| Formula | Symmetry | Case | Functional | Remark | Result |
|---|---|---|---|---|---|
| OF2 | I41/amd | pressure: 2 GPa | HSE06+D3 | doubtful: two programs disagree under rVV10 | lattice parameter a 6.878 Å; c 7.189 Å; mean nearest-neighbour distance 1.390 Å; minimum first-shell distance around F 1.390 Å; maximum distance from F to its first-shell neighbors 1.390 Å; relative change in volume ΔV/V0 -17.96 % |
| Ga3Al2AsN2P2 | Cm | - | PET-OMAD-S (machine-learned potential) | - | Debye temperature derived from elastic moduli 470.4 K |